First-principles data

Within DFT-PBE, TiRuSi [Pnma] (+3% shear strain between [001] and [010]) is found to have a nearest-neighbor distance averaged over all atoms of 2.483 Å, a shortest Ti nearest-neighbour distance of 2.691 Å and a first-shell Ti bond distance (max.) of 3.498 Å.
SnSSe [P3m1] (on the lattice of MoSSe) was studied in PBE+D3(BJ), where its nearest-neighbor distance averaged over all atoms equals 2.655 Å and its ⟨d⟩ from the Sn site to its 6 NNs equals 2.703 Å.
TiPtNi2Si4 [Pm] (on the lattice of HfPtNi2Si4) was studied in DFT-PBEsol, where its nearest-neighbor distance averaged over all atoms equals 2.354 Å and its ⟨d⟩ from the Ti site to its 16 NNs equals 3.036 Å.
Within DFT-PBE, SnSi2 [P-3m1] (on the lattice of GeSi2) is found to have a nearest-neighbor distance averaged over all atoms of 2.323 Å and a ⟨d⟩ from the Sn site to its 4 NNs of 2.506 Å.
Within DFT (LDA), WMo3N4 [P-3m1] (+2% uniaxial strain along [1-100], other dimensions held) is found to have a nearest-neighbor distance averaged over all atoms of 2.155 Å, a shortest N nearest-neighbour distance of 2.151 Å and a first-shell N bond distance (max.) of 2.180 Å.
Within PBE+D3(BJ), BaSnF4 [P4/nmm] (+3% uniaxial strain along [110], other dimensions held) is found to have a nearest-neighbor distance averaged over all atoms of 2.351 Å, a shortest F nearest-neighbour distance of 2.083 Å and a first-shell F bond distance (max.) of 2.651 Å.
Within DFT (LDA), BaFCl [F-43m] (on the lattice of SrFCl) is found to have a nearest-neighbor distance averaged over all atoms of 2.748 Å and a ⟨d⟩ from the Ba site to its 8 NNs of 2.748 Å.
Within DFT-PBE, MnFe2Pt2Co7 [Pmm2] (+4.5% shear strain between [100] and [010]) is found to have a nearest-neighbor distance averaged over all atoms of 2.498 Å, a shortest Pt nearest-neighbour distance of 2.547 Å and a first-shell Pt bond distance (max.) of 2.775 Å.